{"formula": "the gas-phase silylation Pt(CH3)3Cp + SiH4 → Pt(SiH3)(CH3)2Cp + CH4", "xc": "transition-state theory with Eckart tunneling on ωB97M-V//ωB97X-D3(BJ)", "remark": "not checked against measurements; part of the path wasn't followed, so the barrier may be higher; a lower saddle may exist; one step's saddle wasn't found in DFT", "log10 of the per-collision reaction probability at 100 °C in the high-pressure limit": -26.4, "log10 of the per-collision reaction probability at 200 °C in the high-pressure limit": -21.9, "log10 of the per-collision reaction probability at 300 °C in the high-pressure limit": -18.9, "log10 of the per-collision reaction probability at 400 °C in the high-pressure limit": -16.7}
{"formula": "protonolysis reaction HfI4(g) + CH3SH(g) → Hf(CH3S)I3(g) + HI(g)", "xc": "transition-state theory with Eckart tunneling on ωB97M-V//ωB97X-D3(BJ)", "remark": "this method missed its lab check on rates", "log10 of the per-collision reaction probability at 100 °C in the high-pressure limit": -13.8, "log10 of the per-collision reaction probability at 200 °C in the high-pressure limit": -11.8, "log10 of the per-collision reaction probability at 300 °C in the high-pressure limit": -10.5, "log10 of the per-collision reaction probability at 400 °C in the high-pressure limit": -9.6}
{"formula": "the gas-phase protolysis Al(CH3)2Cl + (CH3)3CNH2 → Al((CH3)3CNH)(CH3)Cl + CH4", "xc": "transition-state theory with Eckart tunneling on ωB97M-V//ωB97X-D3(BJ)", "remark": "this method missed its lab check on rates", "log10 of the per-collision reaction probability at 100 °C in the high-pressure limit": -7.9, "log10 of the per-collision reaction probability at 200 °C in the high-pressure limit": -7.6, "log10 of the per-collision reaction probability at 300 °C in the high-pressure limit": -7.4, "log10 of the per-collision reaction probability at 400 °C in the high-pressure limit": -7.2}
{"formula": "protonolysis reaction SnClI(g) + HI(g) → SnI2(g) + HCl(g)", "xc": "transition-state theory with Eckart tunneling on ωB97M-V//ωB97X-D3(BJ)", "remark": "this method missed its lab check on rates; overstated, as the saddle lies below the reactants", "log10 of the per-collision reaction probability at 100 °C in the high-pressure limit": -3.8, "log10 of the per-collision reaction probability at 200 °C in the high-pressure limit": -3.9, "log10 of the per-collision reaction probability at 300 °C in the high-pressure limit": -3.9, "log10 of the per-collision reaction probability at 400 °C in the high-pressure limit": -3.9}
{"formula": "protonolysis reaction MoF5(g) + CH3OH(g) → Mo(CH3O)F4(g) + HF(g)", "xc": "transition-state theory with Eckart tunneling on ωB97M-V//ωB97X-D3(BJ)", "remark": "this method missed its lab check on rates; overstated, as the saddle lies below the reactants", "log10 of the per-collision reaction probability at 100 °C in the high-pressure limit": -2.8, "log10 of the per-collision reaction probability at 200 °C in the high-pressure limit": -3.3, "log10 of the per-collision reaction probability at 300 °C in the high-pressure limit": -3.6, "log10 of the per-collision reaction probability at 400 °C in the high-pressure limit": -3.8}
{"formula": "the gas-phase oxidative addition Rh(EtCp)(CO) + CH4 → RhH(EtCp)(CH3)(CO)", "xc": "transition-state theory with Eckart tunneling on ωB97M-V//ωB97X-D3(BJ)", "remark": "this method missed its lab check on rates; overstated, as the saddle lies below the reactants; may be far slower at low pressure", "log10 of the per-collision reaction probability at 100 °C in the high-pressure limit": -1.3, "log10 of the per-collision reaction probability at 200 °C in the high-pressure limit": -1.9, "log10 of the per-collision reaction probability at 300 °C in the high-pressure limit": -2.2, "log10 of the per-collision reaction probability at 400 °C in the high-pressure limit": -2.5}
{"formula": "protonolysis reaction RuO(OH)F3(g) + H2O(g) → RuO(OH)2F2(g) + HF(g)", "xc": "transition-state theory with Eckart tunneling on ωB97M-V//ωB97X-D3(BJ)", "remark": "this method missed its lab check on rates", "log10 of the per-collision reaction probability at 100 °C in the high-pressure limit": -6.8, "log10 of the per-collision reaction probability at 200 °C in the high-pressure limit": -6.5, "log10 of the per-collision reaction probability at 300 °C in the high-pressure limit": -6.2, "log10 of the per-collision reaction probability at 400 °C in the high-pressure limit": -6.0}
{"formula": "the gas-phase protolysis MoO(OH)3Cl + H2O → MoO(OH)4 + HCl", "xc": "transition-state theory with Eckart tunneling on ωB97M-V//ωB97X-D3(BJ)", "remark": "this method missed its lab check on rates", "log10 of the per-collision reaction probability at 100 °C in the high-pressure limit": -6.1, "log10 of the per-collision reaction probability at 200 °C in the high-pressure limit": -5.8, "log10 of the per-collision reaction probability at 300 °C in the high-pressure limit": -5.6, "log10 of the per-collision reaction probability at 400 °C in the high-pressure limit": -5.5}
{"formula": "vapor-phase conversion of Rh(CH2CHCH2)(CO)2 and SiCl(CH3)3 into RhCl(CO)2 and Si(CH2CHCH2)(CH3)3 by exchange of ligands", "xc": "transition-state theory with Eckart tunneling on ωB97M-V//ωB97X-D3(BJ)", "remark": "not checked against measurements", "log10 of the per-collision reaction probability at 100 °C in the high-pressure limit": -22.9, "log10 of the per-collision reaction probability at 200 °C in the high-pressure limit": -19.5, "log10 of the per-collision reaction probability at 300 °C in the high-pressure limit": -17.3, "log10 of the per-collision reaction probability at 400 °C in the high-pressure limit": -15.7}
{"formula": "protonolysis reaction MoO2(NH2)Cl(g) + NH3(g) → MoO2(NH2)2(g) + HCl(g)", "xc": "transition-state theory with Eckart tunneling on ωB97M-V//ωB97X-D3(BJ)", "remark": "this method missed its lab check on rates", "log10 of the per-collision reaction probability at 100 °C in the high-pressure limit": -12.4, "log10 of the per-collision reaction probability at 200 °C in the high-pressure limit": -10.7, "log10 of the per-collision reaction probability at 300 °C in the high-pressure limit": -9.6, "log10 of the per-collision reaction probability at 400 °C in the high-pressure limit": -8.8}
{"formula": "vapor-phase conversion of SiH2ClCH2CH3 and Zn(C2H5)2 into SiH2(CH2CH3)2 and Zn(C2H5)Cl by exchange of ligands", "xc": "transition-state theory with Eckart tunneling on ωB97M-V//ωB97X-D3(BJ)", "remark": "not checked against measurements", "log10 of the per-collision reaction probability at 100 °C in the high-pressure limit": -19.8, "log10 of the per-collision reaction probability at 200 °C in the high-pressure limit": -17.0, "log10 of the per-collision reaction probability at 300 °C in the high-pressure limit": -15.2, "log10 of the per-collision reaction probability at 400 °C in the high-pressure limit": -13.9}
{"formula": "vapor-phase conversion of SnH2Cl2 and AlH3 into SnH3Cl and AlH2Cl by exchange of ligands", "xc": "transition-state theory with Eckart tunneling on ωB97M-V//ωB97X-D3(BJ)", "remark": "not checked against measurements; part of the path wasn't followed, so the barrier may be higher; overstated, as the saddle lies below the reactants", "log10 of the per-collision reaction probability at 100 °C in the high-pressure limit": 0.0, "log10 of the per-collision reaction probability at 200 °C in the high-pressure limit": -0.1, "log10 of the per-collision reaction probability at 300 °C in the high-pressure limit": -0.3, "log10 of the per-collision reaction probability at 400 °C in the high-pressure limit": -0.8}
{"formula": "vapor-phase conversion of TiH3I and SiH4 into TiH4 and SiH3I by exchange of ligands", "xc": "transition-state theory with Eckart tunneling on ωB97M-V//ωB97X-D3(BJ)", "remark": "not checked against measurements", "log10 of the per-collision reaction probability at 100 °C in the high-pressure limit": -16.2, "log10 of the per-collision reaction probability at 200 °C in the high-pressure limit": -13.1, "log10 of the per-collision reaction probability at 300 °C in the high-pressure limit": -11.3, "log10 of the per-collision reaction probability at 400 °C in the high-pressure limit": -10.1}
{"formula": "gas-phase protolysis TaH3Cp2 + HCl → TaH2Cp2Cl + H2", "xc": "transition-state theory with Eckart tunneling on ωB97M-V//ωB97X-D3(BJ)", "remark": "this method missed its lab check on rates", "log10 of the per-collision reaction probability at 100 °C in the high-pressure limit": -13.1, "log10 of the per-collision reaction probability at 200 °C in the high-pressure limit": -11.0, "log10 of the per-collision reaction probability at 300 °C in the high-pressure limit": -9.6, "log10 of the per-collision reaction probability at 400 °C in the high-pressure limit": -8.6}
{"formula": "the gas-phase abstraction Cu(dmap)2 + CH3 → Cu(CH3N(CH3)CHCH(CH3)O)(dmap) + CH4", "case": "dmap: 1-dimethylamino-2-propoxide", "xc": "transition-state theory with Eckart tunneling on ωB97M-V//ωB97X-D3(BJ)", "remark": "not checked against measurements", "log10 of the per-collision reaction probability at 100 °C in the high-pressure limit": -26.0, "log10 of the per-collision reaction probability at 200 °C in the high-pressure limit": -21.5, "log10 of the per-collision reaction probability at 300 °C in the high-pressure limit": -18.5, "log10 of the per-collision reaction probability at 400 °C in the high-pressure limit": -16.4}
{"formula": "the gas-phase protolysis GeCl4 + (CH3)3CNH2 → GeCl3NHC(CH3)3 + HCl", "xc": "transition-state theory with Eckart tunneling on ωB97M-V//ωB97X-D3(BJ)", "remark": "this method missed its lab check on rates", "log10 of the per-collision reaction probability at 100 °C in the high-pressure limit": -11.8, "log10 of the per-collision reaction probability at 200 °C in the high-pressure limit": -10.6, "log10 of the per-collision reaction probability at 300 °C in the high-pressure limit": -9.8, "log10 of the per-collision reaction probability at 400 °C in the high-pressure limit": -9.2}
{"formula": "gas-phase abstraction reaction of H atoms with Si(CH3)4 to give Si(CH2)(CH3)3 and H2", "xc": "transition-state theory with Eckart tunneling on ωB97M-V//ωB97X-D3(BJ)", "log10 of the per-collision reaction probability at 100 °C in the high-pressure limit": -6.2, "log10 of the per-collision reaction probability at 200 °C in the high-pressure limit": -5.2, "log10 of the per-collision reaction probability at 300 °C in the high-pressure limit": -4.6, "log10 of the per-collision reaction probability at 400 °C in the high-pressure limit": -4.1}
{"formula": "gas-phase reaction MoH2Cp2 + SiF(OH)(OSiH3)2 → MoH(OSiF(OSiH3)2)Cp2 + H2", "case": "second reactant: a molecular model of a silanol beside a fluoride; surface modeled: silica", "xc": "transition-state theory with Eckart tunneling on ωB97M-V//ωB97X-D3(BJ)", "remark": "not checked against measurements", "log10 of the per-collision reaction probability at 100 °C in the high-pressure limit": -26.7, "log10 of the per-collision reaction probability at 200 °C in the high-pressure limit": -22.5, "log10 of the per-collision reaction probability at 300 °C in the high-pressure limit": -19.8, "log10 of the per-collision reaction probability at 400 °C in the high-pressure limit": -17.8}
{"formula": "oxygen atom transfer between IrCl3 and N2O to give IrOCl3 and N2 in the gas phase", "xc": "transition-state theory with Eckart tunneling on ωB97M-V//ωB97X-D3(BJ)", "remark": "this method missed its lab check on rates; needs a change of spin, so may be far slower; strong spin-orbit coupling is left out; a far lower saddle may exist", "base-10 logarithm of the probability of reaction per collision on the triplet surface at 100 °C in the high-pressure limit": -11.0, "base-10 logarithm of the probability of reaction per collision on the triplet surface at 200 °C in the high-pressure limit": -9.5, "base-10 logarithm of the probability of reaction per collision on the triplet surface at 300 °C in the high-pressure limit": -8.5, "base-10 logarithm of the probability of reaction per collision on the triplet surface at 400 °C in the high-pressure limit": -7.7}
{"formula": "gas-phase ligand-exchange reaction Hf(N(CH3)2)4 + SiH(CH3)3 → HfH(N(CH3)2)3 + Si(CH3)3(N(CH3)2)", "xc": "transition-state theory with Eckart tunneling on ωB97M-V//ωB97X-D3(BJ)", "remark": "not checked against measurements", "log10 of the per-collision reaction probability at 100 °C in the high-pressure limit": -14.0, "log10 of the per-collision reaction probability at 200 °C in the high-pressure limit": -12.6, "log10 of the per-collision reaction probability at 300 °C in the high-pressure limit": -11.7, "log10 of the per-collision reaction probability at 400 °C in the high-pressure limit": -11.0}
{"formula": "protonolysis reaction MoO2Cl2(g) + HBr(g) → MoO2BrCl(g) + HCl(g)", "xc": "transition-state theory with Eckart tunneling on ωB97M-V//ωB97X-D3(BJ)", "remark": "this method missed its lab check on rates", "log10 of the per-collision reaction probability at 100 °C in the high-pressure limit": -12.0, "log10 of the per-collision reaction probability at 200 °C in the high-pressure limit": -10.3, "log10 of the per-collision reaction probability at 300 °C in the high-pressure limit": -9.2, "log10 of the per-collision reaction probability at 400 °C in the high-pressure limit": -8.4}
{"formula": "gas-phase insertion pathway from RhCl3 + SiHCl to Rh(SiHCl2)Cl2", "xc": "transition-state theory with Eckart tunneling on ωB97M-V//ωB97X-D3(BJ)", "remark": "this method missed its lab check on rates; in ωB97M-V at 300 °C it's limited by collisions, so only an upper bound; a ground state's spin is unsure; overstated, as the saddle lies below the reactants; may be far slower at low pressure", "log10 of the per-collision reaction probability at 100 °C in the high-pressure limit": 0.0, "log10 of the per-collision reaction probability at 200 °C in the high-pressure limit": 0.0, "log10 of the per-collision reaction probability at 300 °C in the high-pressure limit": 0.0, "log10 of the per-collision reaction probability at 400 °C in the high-pressure limit": 0.0}